DFT results

The reaction Hf(NMe2)4 → C8H23HfN4* + H* (by C-H scission; Hf(NMe2)4 = tetrakis(dimethylamido)hafnium) at a full inhibitor layer of butanethiol (bound by BuSH → C4H9S* + ½ H2; 5.7 per nm²), less one molecule per cell, on clean ruthenium (0001) surface (1.57 nm² cell) was studied in r2SCAN+rVV10 (remark: an unconfirmed saddle), where its r‡(C–H) for the reacting atoms equals 2.02 Å, its r‡(H–Ru) for the reacting atoms equals 1.73 Å and its r‡(C–Ru) for the reacting atoms equals 3.58 Å.
Within r2SCAN+rVV10, the reaction HfCp(NMe2)3 → C11H22HfN3* + H* (by C-H scission; HfCp(NMe2)3 = (cyclopentadienyl)tris(dimethylamido)hafnium) at a full inhibitor layer of methanethiol (bound by MeSH → CH3S* + ½ H2; 8.1 per nm²), less one molecule per cell, on clean tungsten (110) surface (1.48 nm² cell) (remark: an unconfirmed saddle; the reference layer relaxed to a lower form) is found to have a r‡(C–H) for the reacting atoms of 1.97 Å, a r‡(H–W) for the reacting atoms of 1.87 Å and a r‡(C–W) for the reacting atoms of 3.64 Å.